r²SCAN run on tetragonal Ca2ScRh7P3 (I-4m2), Ti(Ca), 1 in 4 finished: density of states within about 0.4 eV of the Fermi level = 0.576 states/eV per atom
MACE-MPA-0 (machine-learned potential) run on rhombohedral K2MgC2O6 (R-3m), V(O)⁰, 33-atom cell, from the pure elements finished: formation energy = 5.2 eV
PET-OMat-S (machine-learned potential) run on monoclinic Ga3SiCN3 (Pm) finished: volume = 11 Å³ per atom
LDA run on CoCu (P3m1) finished: density of states within about 0.4 eV of the Fermi level = 0.917 states/eV per atom, spin polarisation near the Fermi level = -42.84 %, largest spin moment on one atom = 1.479 μB